{"compound": "cubic Nb3Sb2Te5", "space_group": "I-43m, #217", "system": "(100) facet", "method": "r²SCAN", "specific surface energy [J m⁻²]": 1.06}
{"compound": "rhombohedral F6HfZn", "space_group": "R-3, #148", "method": "r²SCAN+rVV10", "enthalpy of formation [eV per atom]": -3.55}
{"compound": "tetragonal Bi2CaLa2", "space_group": "P4/mbm, #127", "method": "r²SCAN+rVV10", "elongation ratio of the Wulff shape": 1.15, "equilibrium crystal shape (ECS) flatness": 1, "proportion of the equilibrium particle surface occupied by the dominant facet type [%]": 27, "⟨γ⟩_Wulff [J m⁻²]": 0.88, "5 nm particle formation energy [eV per atom]": -0.849, "equilibrium crystal shape (ECS) sphericity Ψ": 0.95}
{"compound": "Mg2TiRh3", "space_group": "Cmmm", "method": "a learned potential, at 300 K with vibrations, on a structure that the potential relaxed and DFT didn't", "finite-temperature volume V at 300 K (MLIP, vibrations included) [Å3/atom]": 14.59}
{"compound": "α-germanium nitride", "system": "Al-on-Ge substitution (Al_{Ge})", "method": "r²SCAN, against HSE06's band edges", "acceptor ionization energy [eV]": 0.92, "distance of the deepest charge transition level from the closer band edge [eV]": 0.92, "defect-related photoluminescence (PL) peak energy [eV]": 2.20, "classical carrier capture barrier ΔEb [eV]": 1.80}
{"compound": "monoclinic Ag2CdS3SeSn", "space_group": "Cm, #8", "method": "r²SCAN", "elastic shear modulus [GPa]": 14, "Young modulus [GPa]": 39}
{"compound": "Cu2SiSe3", "space_group": "Cc", "method": "r²SCAN", "ρ_calc [g/cm³]": 5.25, "E_compound − E_competing phases [meV/atom]": 19, "E_coh [eV per atom]": 3.69, "measured": "density 5.15 g/cm³ (β, monoclinic)"}
{"compound": "orthorhombic BiO4Sr2", "space_group": "Pbam, #55", "method": "r²SCAN", "enthalpy of formation [eV per atom]": -2.25}
{"compound": "cubic Ba2FeNbO6 (barium iron niobate)", "space_group": "Fm-3m, #225", "method": "HSE", "calculated band gap [eV]": 3.34}
{"compound": "monoclinic OS2Sm2", "space_group": "P2_1/c, #14", "method": "HSE", "enthalpy of formation [eV per atom]": -2.81}
{"compound": "rhombohedral F6GeNi", "space_group": "R-3, #148", "method": "r²SCAN+U", "site magnetic moment (max.) [μB]": 1.77, "magnetisation μ0M [T]": 0.00, "energetic preference for ferromagnetism over the lowest-lying alternative ordering [meV per magnetic atom]": -1}
{"compound": "triclinic CsSe2SnTe", "space_group": "P-1, #2", "method": "r²SCAN+rVV10", "enthalpy of formation [eV per atom]": -0.74}